Computed values

P2TeO8 (Pnnm), (001) in-plane biaxial strain of +4.5%; DFT-PBE; atomic volume 13.9 Å3/atom
GeSi2O6 (C2); rigid-ion Morse (force field); atomic volume 13.7 Å3/atom